{"compound": "ordered K₀.₅Li₀.₅IBr₃", "space_group": "P1", "method": "r²SCAN+rVV10", "density of states at the Fermi energy [per eV per atom]": 0.10}
{"compound": "Ta3Nb6W", "space_group": "P21/m", "method": "r2SCAN", "density of states at the Fermi energy [per eV per atom]": 1.17}